compound, space group, method, onset of direct absorption at 1 per μm [eV], calculated onset above band gap [eV], onset of direct absorption at 10 per μm [eV], direct absorption at 589 nm [per μm], efficiency of an ideal solar cell 0.5 μm thick by direct absorption [%]
Bi(N₃)₃ (bismuth triazide), No. 2, r2SCAN+rVV10 shifted to the HSE06 gap, 3.29, 0.30, 3.78, 0.00, 2.4